Simulation summary

LAK on r²SCAN geometries run on amorphous oxide of In and Ga in the atomic ratio 1:5, Ga atom (bonded to 4 O; to 5 O without the defect; 2.36 Å from the defect) at an O vacancy holding two H (charge 0; as two H on metals; the missing O was bonded to 1 In and 2 Ga; nearest metals Ga at 2.0 Å, In at 2.0 Å, Ga at 2.4 Å, Ga at 3.0 Å and Ga at 3.2 Å) (remark: such values missed their lab check; a learned potential made the glass) finished: ⁷¹Ga quadrupolar coupling constant C_Q = 41.8 MHz
HSE06 on r²SCAN geometries run on amorphous oxide of Ga and Zn in the atomic ratio 5:1, Ga atom (bonded to 5 O; 3.46 Å from the defect) at an O vacancy holding one H (charge -1; as H on metal; the missing O was bonded to 3 Ga; nearest metals Ga at 1.8 Å, Ga at 1.8 Å, Ga at 2.5 Å, Ga at 3.4 Å and Ga at 3.7 Å) (remark: such values missed their lab check; a learned potential made the glass; metals trap two of the electrons) finished: ⁷¹Ga quadrupolar coupling constant C_Q = -12.6 MHz
DFT (r2SCAN) run on amorphous Ga2O3, Ga atom (bonded to 5 O; 3.37 Å from the defect) at an O vacancy (charge +2; the missing O was bonded to 2 Ga; nearest metals Ga at 2.5 Å, Ga at 2.9 Å, Ga at 3.2 Å, Ga at 3.4 Å and Ga at 3.6 Å) (remark: such values missed their lab check; a learned potential made the glass; includes a lasting rearrangement of the glass) finished: ⁷¹Ga quadrupolar coupling constant C_Q = -20.7 MHz, ηQ = 0.30